First-principles data

## C2/m NbAs2(001) on F-43m CdS(110)
r2SCAN+rVV10 results
remark: this method failed a lab check: work of separation
work of separation: 1.56 J/m²